Simulation summary

compound, symmetry, case, functional, mean nearest-neighbour distance [Å], slab thickness between the outermost nuclei [Å], shortest interatomic contact [Å]
CsCuF3(101) surface, "P4/mbm, No. 127", film thickness 8.4 Å, r2SCAN meta-GGA, 2.092, 8.110, 1.789